NbVIr$_{10}$ (C2/m, #12) by PET-MAD-S 1.6 (machine-learned potential) => formation energy per atom -0.36 eV per atom
W$_5$Ag$_3$ (Cmm2, #35) by hybrid DFT (HSE06) (remark: doubtful: it includes the strain energy of another functional's geometry) => formation energy per atom 0.42 eV per atom
Co$_7$RhNi$_2$ (P3m1, #156) by SevenNet-l3i5 (machine-learned potential) => formation energy per atom 0.02 eV per atom
Mg$_4$Sb$_2$S (I4/mmm, #139) by PET-MAD-S 1.6 (machine-learned potential) => formation energy per atom -0.64 eV per atom
Hf$_6$ZrTiO$_2$ (P4/mmm, #123) by SevenNet-l3i5 (machine-learned potential) => formation energy per atom -0.89 eV per atom
Hf$_4$TiV (Amm2, #38) by DFT (r2SCAN) => formation energy per atom 0.08 eV per atom
BeCdSi2As4 (I-4) by MACE-MPA-0 (machine-learned potential) => formation energy per atom -0.13 eV per atom
BaLaFe$_2$O$_6$ (P4/mmm, #123) by MS-B86bl (remark: doubtful: it includes the strain energy of another functional's geometry) => formation energy per atom -2.12 eV per atom